formula, symmetry, functional, remark, mass per unit volume [g/cm³], experiment
GaY4SbS9, Aea2, r2SCAN, -, 4.19, GaY4SbS9 (orthorhombic): density 4.269 g/cm³ (X-ray density)
Al2Ti6C, Fm-3m, r2SCAN, -, 4.21, -
RbAu2P, Cmcm, r2SCAN+rVV10, -, 7.50, -
ordered CaGa3.5Al0.5, P-4m2, r2SCAN, -, 4.99, -
PtCo4Mo, F-43m, r2SCAN, -, 11.9, -
BiLa2, I4/mmm, r2SCAN+rVV10, -, 7.96, -
AlCuFe, P4/nmm, r2SCAN, -, 6.57, -
Ag3Ni2O4, P63/mmc, r2SCAN+U, -, 7.95, -
Sn2SiSe4, P21/m, r2SCAN+rVV10, -, 5.09, -
CrS6F2, C2/m, r2SCAN+rVV10, -, 2.81, -
Bi2SnO5, Pnma, r2SCAN, -, 8.37, -
Ca2AgZn3Ge4, P-4m2, r2SCAN, -, 5.75, -
Ti6InSn, Amm2, r2SCAN, -, 5.97, -
NiHfSb, P-6m2, r2SCAN, -, 10.9, -
Co4Y2Si3P, P4mm, r2SCAN, -, 6.15, -
NaSnHPO4F, Pnma, r2SCAN+rVV10, elastically unstable, 3.74, -